| compound | system | functional | remark | result |
|---|---|---|---|---|
| non-crystalline SiO2 of normal mass density from a bond-switching simulation | one H2 molecule, closest guest–host pair H···O at 2.24 Å, in one cell's bottleneck, bounded by a ring of 9 Si plus 9 O and centred 2.13 Å from the nearest atom of the glass without the guest | r²SCAN+rVV10 | this method missed its lab check on average over such films; the glass is a bond-switching model | Ea for permeation (highest transition state on the easiest route through the glass vs. the free gas) 0.41 eV; diffusion energy barrier ΔE_diff (top of the easiest pathway through the glass, with the lowest-energy site as zero) 0.53 eV; zero-point energy correction to the permeation barrier 0.11 eV |
| amorphous SiBCN with 8 at.% H (Si28B24N54C8H10 model) | one triplet O2 molecule, bottleneck of one cell, d(center–nearest atom) = 0.59 Å in the unperturbed host, guest–host d_min = 1.92 Å for O···Si | r²SCAN on r²SCAN+rVV10 geometries | not checked against measurements; the glass is a bond-switching model; bonds of the glass change; the search can miss sites where the gas takes an electron or reacts; for the intact gas, which may also react with the glass; the gas reacts beyond the saddle; counted from a lower form of the glass; the gas is partly an ion, which semilocal DFT favours; some of the gas's spin passes to the glass; another electronic state may be lower | Ea for permeation (highest transition state on the easiest route through the glass vs. the free gas) 2.38 eV; diffusion energy barrier ΔE_diff (top of the easiest pathway through the glass, with the lowest-energy site as zero) 2.39 eV |